formula	theory	remark	result
glassy Hf0.52Al0.48O0.704N0.704	r2SCAN+rVV10	a learned potential made the glass	harmonic heat capacity (100 K) 0.124 J/(g K); harmonic heat capacity (150 K) 0.192 J/(g K); harmonic heat capacity (200 K) 0.250 J/(g K); harmonic heat capacity (250 K) 0.296 J/(g K); harmonic heat capacity (300 K) 0.332 J/(g K); harmonic heat capacity (400 K) 0.380 J/(g K)
amorphous B68N32 at 3.021 g/cm³	r2SCAN+rVV10	a learned potential made the glass	harmonic heat capacity (100 K) 0.0936 J/(g K); harmonic heat capacity (150 K) 0.253 J/(g K); harmonic heat capacity (200 K) 0.456 J/(g K); harmonic heat capacity (250 K) 0.667 J/(g K); harmonic heat capacity (300 K) 0.867 J/(g K); harmonic heat capacity (400 K) 1.19 J/(g K)
amorphous Al60Si22Ti18 oxide	r2SCAN+rVV10	a learned potential made the glass	harmonic heat capacity (100 K) 0.238 J/(g K); harmonic heat capacity (150 K) 0.400 J/(g K); harmonic heat capacity (200 K) 0.540 J/(g K); harmonic heat capacity (250 K) 0.654 J/(g K); harmonic heat capacity (300 K) 0.746 J/(g K); harmonic heat capacity (400 K) 0.875 J/(g K)
melt-quenched amorphous Ni50W12B38	DFT (r2SCAN)	a learned potential made the glass	harmonic heat capacity (500 K) 0.412 J/(g K); harmonic heat capacity (600 K) 0.423 J/(g K)
glassy Ge15Te10Se75	r2SCAN+rVV10	a learned potential made the glass	harmonic heat capacity (100 K) 0.214 J/(g K); harmonic heat capacity (150 K) 0.252 J/(g K); harmonic heat capacity (200 K) 0.270 J/(g K); harmonic heat capacity (250 K) 0.280 J/(g K); harmonic heat capacity (300 K) 0.286 J/(g K); harmonic heat capacity (400 K) 0.292 J/(g K)
amorphous Ge40Te60	r2SCAN+rVV10	a learned potential made the glass	harmonic heat capacity (100 K) 0.188 J/(g K); harmonic heat capacity (150 K) 0.211 J/(g K); harmonic heat capacity (200 K) 0.221 J/(g K); harmonic heat capacity (250 K) 0.226 J/(g K); harmonic heat capacity (300 K) 0.229 J/(g K); harmonic heat capacity (400 K) 0.232 J/(g K)
melt-quenched amorphous Fe68Zr20Co12	DFT (r2SCAN)	a learned potential made the glass	harmonic heat capacity (100 K) 0.231 J/(g K); harmonic heat capacity (150 K) 0.303 J/(g K); harmonic heat capacity (200 K) 0.338 J/(g K); harmonic heat capacity (250 K) 0.356 J/(g K); harmonic heat capacity (300 K) 0.367 J/(g K); harmonic heat capacity (400 K) 0.378 J/(g K)
glassy Al0.56Hf0.44O0.772N0.632	r2SCAN+rVV10	a learned potential made the glass	harmonic heat capacity (100 K) 0.129 J/(g K); harmonic heat capacity (150 K) 0.204 J/(g K); harmonic heat capacity (200 K) 0.269 J/(g K); harmonic heat capacity (250 K) 0.321 J/(g K); harmonic heat capacity (300 K) 0.361 J/(g K); harmonic heat capacity (400 K) 0.416 J/(g K)
melt-quenched amorphous Fe85.4Hf1.4B13.2	DFT (r2SCAN)	a learned potential made the glass	harmonic heat capacity (500 K) 0.467 J/(g K); harmonic heat capacity (600 K) 0.474 J/(g K)
glassy Ge32Se43S25	r2SCAN+rVV10	a learned potential made the glass	harmonic heat capacity (500 K) 0.370 J/(g K); harmonic heat capacity (600 K) 0.374 J/(g K)
amorphous Al60La40 oxynitride with 44% N	r2SCAN+rVV10	a learned potential made the glass	harmonic heat capacity (500 K) 0.537 J/(g K); harmonic heat capacity (600 K) 0.558 J/(g K)
melt-quenched amorphous Fe90Ta10	DFT (r2SCAN)	a learned potential made the glass	harmonic heat capacity (500 K) 0.355 J/(g K); harmonic heat capacity (600 K) 0.358 J/(g K)
glassy In20Ge37Se43	r2SCAN+rVV10	a learned potential made the glass	harmonic heat capacity (100 K) 0.215 J/(g K); harmonic heat capacity (150 K) 0.253 J/(g K); harmonic heat capacity (200 K) 0.270 J/(g K); harmonic heat capacity (250 K) 0.280 J/(g K); harmonic heat capacity (300 K) 0.285 J/(g K); harmonic heat capacity (400 K) 0.290 J/(g K)
amorphous Sb17Ge15Te47S21	r2SCAN+rVV10	a learned potential made the glass	harmonic heat capacity (100 K) 0.187 J/(g K); harmonic heat capacity (150 K) 0.215 J/(g K); harmonic heat capacity (200 K) 0.229 J/(g K); harmonic heat capacity (250 K) 0.237 J/(g K); harmonic heat capacity (300 K) 0.242 J/(g K); harmonic heat capacity (400 K) 0.247 J/(g K)
glassy 95.8SiO2·4.2Al2O3	r2SCAN+rVV10	a learned potential made the glass; the cells have voids	harmonic heat capacity (100 K) 0.259 J/(g K); harmonic heat capacity (150 K) 0.410 J/(g K); harmonic heat capacity (200 K) 0.538 J/(g K); harmonic heat capacity (250 K) 0.646 J/(g K); harmonic heat capacity (300 K) 0.737 J/(g K); harmonic heat capacity (400 K) 0.877 J/(g K)
glassy C50H50 (2.273 g/cm3)	r2SCAN+rVV10	a learned potential made the glass; the glass is under strong stress	harmonic heat capacity (500 K) 1.69 J/(g K); harmonic heat capacity (600 K) 2.00 J/(g K)